HSE06 gives trigonal Eu$_{2}$H$_{3}$Br [P$\bar{3}$m1] a maximum site-projected spin moment of 6.707 μ_B.
PBEsol gives hexagonal PbZnOTe [P6$_{3}$mc] a harmonic mean of the directional hole effective masses of 0.310 m_e, a G$_{Hill}$ of 21.97 GPa, a VRH-averaged elastic modulus E of 58.55 GPa, an elastic stiffness constant C$_{11}$ of 93.25 GPa and an elastic stiffness constant C$_{12}$ of 48.62 GPa.
HSE06 gives cubic Cs$_{6}$TeSO$_{8}$F$_{2}$ [F$\bar{4}$3m] ((111) biaxial strain, ε = -3%) a computed band-gap energy of 4.22 eV.
PBEsol gives monoclinic Ag$_{8}$Sn$_{2}$Sb [C2/m] an E$_{form}$ of 0.07 eV per atom.
SevenNet-0 (machine-learned potential) gives tetragonal VMnAl$_{2}$ [P4/mmm] (remark: without LO-TO splitting) an ω$_{max}$(Γ) of 301 cm^-1.
PBEsol gives trigonal MgZn$_{5}$Se$_{2}$Te$_{4}$ [P3m1] (+2.4% equibiaxial strain in (0001), other strain components zero) a harmonic mean of the directional hole effective masses of 0.264 m_e, a ΔE vs. the undeformed cell of 10.26 meV atom⁻¹ and a mean biaxial stress (tension positive) of 2.530 GPa.
HSE06 predicts that hexagonal ordered NaSe$_{0.5}$S$_{0.5}$ [P6$_{3}$mc] ((10$\bar{1}$0) biaxial strain, ε = -1.6%) has a c lattice constant of 10.35 Å, a density of 2.794 g/cm³, a mean nearest-neighbor separation of 2.592 Å, a shortest S–X distance (X in the first shell) of 2.281 Å, a distance from S to its farthest first-shell neighbor of 2.281 Å and a strain perpendicular to the (10$\bar{1}$0) plane of 1.017 %.
PBEsol predicts that monoclinic TiZn$_{2}$Al$_{5}$ [C2/m] (+2% equibiaxial strain in (010), other strain components zero) has a computed band-gap energy of 0.00 eV.
WC gives ThCr2Si2-type BaRh$_{2}$As$_{2}$ (under uniaxial strain of +2% in the [001] direction) a density of electronic states g(E) within roughly 0.2 eV on either side of the Fermi level of 0.642 states/eV per atom, a ΔE vs. the undeformed cell of 1.466 meV atom⁻¹ and a σ$_{uniaxial}$ (tensile > 0) of 1.260 GPa.
r2SCAN gives tetragonal Nb$_{8}$Ru [I4/mmm] a lattice constant a of 9.787 Å, a c lattice constant of 3.268 Å, a density of 8.958 g/cm³ and a mean nearest-neighbor separation of 2.795 Å.
PET-OMat-S (machine-learned potential) gives monoclinic NiAl$_{2}$S$_{4}$ [C2/m] (remark: not the ground state) a bulk modulus B of 79 GPa.
r2SCAN gives orthorhombic Ag$_{2}$Al [Pmmn] ((001) biaxial strain, ε = -1.5%) a lattice constant a of 2.923 Å, a lattice parameter b of 3.902 Å, a c lattice constant of 8.637 Å, a density of 8.184 g/cm³, a mean nearest-neighbor separation of 2.771 Å and a shortest Al–X distance (X in the first shell) of 2.745 Å. In experiments on unstrained Ag2Al (Mg type (hP2), P63/mmc), the density is 8.12 g/cm³.